Simulation summary

Crystal & Space group & Theory & Remark & Direct optical absorption onset E_onset at 1 μm⁻¹ [eV] & Calculated optical absorption onset relative to E_g [eV] & Direct optical absorption onset E_onset at 10 μm⁻¹ [eV] & Direct optical absorption coefficient α at λ = 589 nm [per μm] & Ideal solar cell efficiency η (thickness L = 0.5 μm, direct absorption) [%] \\
\hline
SrPmAl3O7 & Cmm2 & r²SCAN shifted to the HSE06 gap & 4f levels left out & 6.26 & 0.30 & 7.04 & 0.00 & 0.0 \\
CdHClF2 & P21/m & r²SCAN+rVV10 shifted to the HSE06 gap & - & 4.36 & 0.29 & 5.55 & 0.00 & 0.0 \\
BaCu(SeO3)2 & C2/c & r²SCAN shifted to the HSE06 gap & - & 4.10 & 0.03 & 4.11 & 0.00 & 0.0 \\
TlSrVO4 & P212121 & r²SCAN shifted to the HSE06 gap & - & 4.48 & 0.17 & 4.67 & 0.00 & 0.0 \\
FrNaPbF6 & P312 & r²SCAN shifted to the HSE06 gap & - & 5.69 & 0.14 & 6.12 & 0.00 & 0.0 \\
Sr2AuO2F & R-3m & r²SCAN shifted to the HSE06 gap & - & 4.14 & 0.25 & 4.61 & 0.00 & 0.0 \\
Rb2BaMgF6 & P21/c & r²SCAN shifted to the HSE06 gap & - & 8.68 & 0.25 & 9.50 & 0.00 & 0.0 \\
Li3ScBr4Cl2 & C2 & r²SCAN shifted to the HSE06 gap & - & 4.73 & 0.14 & 4.93 & 0.00 & 0.0 \\
Rb3InS3 & C2/m & r²SCAN+rVV10 shifted to the HSE06 gap & - & 3.57 & 0.16 & 4.21 & 0.00 & 1.0 \\
Cs3Pb2(CO3)3I & C2/m & r²SCAN shifted to the HSE06 gap & - & 4.65 & 0.27 & 4.88 & 0.00 & 0.0 \\
C6H11NO3S & C2 & r²SCAN+rVV10 shifted to the HSE06 gap & - & 5.90 & 0.28 & 7.37 & 0.00 & 0.0 \\
CsK2Yb(PO4)2 & P-3m1 & r²SCAN shifted to the HSE06 gap & - & 4.40 & 0.00 & 4.47 & 0.00 & 0.0 \\
TlPuCl4 & C2/c & r²SCAN+rVV10 shifted to the HSE06 gap & - & 3.47 & 0.04 & 5.91 & 0.00 & 1.0 \\
Cs2MgTe2 & Ibam & r²SCAN+rVV10 shifted to the HSE06 gap & - & 3.45 & 0.33 & 3.90 & 0.00 & 1.4 \\
Rb3MnIn3Br8 & R-3m & r²SCAN+U+rVV10 shifted to the HSE06 gap & - & 3.85 & 0.43 & 4.25 & 0.00 & 0.2 \\
Ca5SeS4 & C2/m & r²SCAN shifted to the HSE06 gap & - & 4.10 & 0.87 & 4.24 & 0.00 & 0.1 \\